Calculated properties

optB88-vdW gives Sb incorporated on the Al sublattice in B2 RuAl (6.25% Sb) a density of states within about 0.4 eV of the Fermi level of 0.740 states/eV per atom. DFT-HSE06 gives the (100) surface of CsNa2TaS4 (I-42m) (7.2 Å film) an ionization energy of 6.36 eV. r²SCAN+D4 predicts that the CaMgF₄ (110) surface (C2/c) (9.6 Å film) has a surface energy of 0.80 J/m2. rVV10 predicts that a 2D slab of InTaOBr₄ (C2) (2 layers) has an electron affinity of 5.22 eV. PBEsol+DMFT predicts that K₂H₂FeOF₅ (C2/c) has a largest lasting moment of a d shell in the paramagnet of 4.795 μB and a largest instantaneous moment of a d shell of 4.814 μB. DFT (LDA) gives a neutral Cu interstitial in LaPO₄ (P6₂22) (36-atom cell) a net spin moment of the cell of 1 μB and a largest spin moment on one atom of 0.710 μB. DFT-r2SCAN gives the HfNb₆Mo₂ (100) surface (C2/m) (9.8 Å film) a work function of 3.81 eV. rVV10 predicts that a 2D slab of HfSTe (P3m1) (1 layer) has a calculated band gap of 0.00 eV. rVV10 gives a 2D slab of MnRuSe₂ (P4̄m2) (3 layers) a mean distance to the nearest neighbour of 2.468 Å, a height between the outermost atoms of 14.54 Å and a mean spacing of the layers of 5.703 Å. DFT-PBEsol gives the (001) surface of K2TlVSe4 (I-42m) (7.6 Å film) an electron affinity of 4.09 eV. MS0 gives Ta₂WCo₁₂ (I4/m) (remark: doubtful: it includes the strain energy of another functional's geometry) an energy of mixing from TaCo4 and WCo4 in the I4/m structure of 3.015 meV/atom. r²SCAN+rVV10 predicts that the (110) surface of Hf3Cu (P4/mmm) (8.8 Å film) has a surface energy of 2.14 J/m2. DFT-HSE06 predicts that a neutral vacant Ni site (site 3 of 3) in Co₃Ni₅ (P2/m) (32-atom cell, Ni-rich) (remark: doubtful: it includes the strain energy of another functional's geometry) has a defect formation energy of 1.18 eV. r²SCAN+SOC gives a neutral B interstitial in La2Pd4GaAs3 (P-4m2) (30-atom cell) a density of states within about 0.4 eV of the Fermi level of 0.403 states/eV per atom. DFT-r2SCAN predicts that a neutral Fe self-interstitial in alpha-FeMoO₄ (24-atom cell, from the pure elements) (remark: doubtful) has a defect formation energy of 1.83 eV. PBEsol+DMFT predicts that Sr₃CaFePtO₈ (Amm2) has a largest lasting moment of a d shell in the paramagnet of 3.780 μB and a largest instantaneous moment of a d shell of 3.921 μB. PBEsol+DMFT gives the MnCo (100) surface (Pmma) (11.6 Å film) a largest lasting moment of a d shell in the paramagnet of 1.681 μB, a largest instantaneous moment of a d shell of 2.644 μB and a mass enhancement of the quasiparticles of 2.055. r²SCAN+rVV10 gives HfNb₂TiO₈ (Imm2) a density of states within about 0.4 eV of the Fermi level of 0.563 states/eV per atom. DFT-HSE06 predicts that SrAs₂Se₂S₂ (P1) has a calculated band gap of 1.96 eV. DFT-r2SCAN gives the Ta₆CrRu (100) surface (I4/mmm) (4.5 Å film) a mean distance to the nearest neighbour of 2.560 Å, a distance between the film's outermost nuclei of 2.132 Å and a shortest distance between two atoms of 2.483 Å. N12 gives Zr8Ni2AlGa (P422) an energy of formation of -0.37 eV/atom. DFT-r2SCAN predicts that Ge incorporated on the Si sublattice in YCo₂Si₂ (I4/mmm) (10% Ge) has a lattice constant a of 3.861 Å, a lattice constant c of 9.752 Å, a mean distance from the doped site to its 5 nearest neighbours of 2.363 Å and a change in volume per atom of 0.709 %. r²SCAN+D3(BJ) predicts that the theta-CuGa₂ (001) surface (17.3 Å film) has a density of states within about 0.2 eV of the Fermi level of 0.363 states/eV per atom. DFT-PBEsol predicts that the Ga₃NAsSb (100) surface (Imm2) (11.2 Å film) has a density of states within about 0.2 eV of the Fermi level of 0.132 states/eV per atom. r²SCAN+rVV10 predicts that the Mg₂AgGaSe₄ (100) surface (I4̄2m) (14.9 Å film) has a calculated band gap of 1.41 eV. DFT-PBEsol gives Na substituting for Ca (site 2 of 3) in Ca3Gd4O9 (R3) (1 in 6) a net spin moment of the cell of 55 μB and a largest spin moment on one atom of 6.848 μB. DFT-HSE06 gives a neutral vacant Sn site (site 2 of 2) in SnSi₃ (P1) (32-atom cell) a calculated gap between filled and empty levels of 0.000 eV. DFT-PBEsol predicts that PdAuAgCu (P4mm) has a density of states within about 0.4 eV of the Fermi level of 0.349 states/eV per atom. DFT-r2SCAN gives CaPtGe (P2₁3) a bulk modulus of 83 GPa. DFT-r2SCAN gives Ga₂Te₂Se (Cc) a hole mass (harmonic mean over directions) of 0.361 m_e and an energy of mixing from Ga2Se3 and Ga2Te3 in the Cc structure of 1.560 meV/atom. DFT-r2SCAN predicts that the AgHg₂AlSe₄ (100) surface (I4̄2m) (15.0 Å film) has an ionization energy of 6.15 eV. DFT-PBEsol gives Ca incorporated on the Nb sublattice in NbTe₄ (C2/c) (1 in 6) a lattice constant a of 9.171 Å, a lattice constant b of 9.177 Å, a lattice constant c of 6.962 Å, a mean distance from the doped site to its 8 nearest neighbours of 3.050 Å and a change in volume per atom of 2.270 %.